Computed values

At the ωB97X-D3(BJ) level, the transition state of the gas-phase protolysis Ru(CH2CHCH2)2(cod) + HCl → Ru(CH2CHCH2)(cod)Cl + CH3CHCH2 (singlet path, step 1 of 2; cod: 1,5-cyclooctadiene) shows a d(H–C) for the bond formed by the reaction of 1.35 angstrom and a MBO of the H–C bond that forms in the reaction of 0.42. According to ωB97X-D3(BJ), the product complex of the gas-phase silylation ScCp2Cl + SiH4 → Sc(SiH3)CpCl + CpH (singlet) has a d(H–C) for the bond formed by the reaction of 1.10 angstrom and a MBO of the H–C bond that forms in the reaction of 0.89. According to ωB97X-D3(BJ), the reactant complex of the gas-phase protolysis Rh(MeCp)(chd) + HCOOH → Rh(HCOO)(chd) + MeCpH (singlet; MeCpH: 1-methylcyclopentadiene, chd: 1,3-cyclohexadiene) has a d(H–C) for the bond formed by the reaction of 2.58 angstrom and a MBO of the H–C bond that forms in the reaction of 0.03. At the ωB97X-D3(BJ) level, the transition state of the gas-phase protolysis MnCp2 + CH3SH → Mn(CH3S)Cp + CpH (sextet path) shows a H···C separation in the nascent bond of 1.40 angstrom and a MBO of the forming H–C bond of 0.43.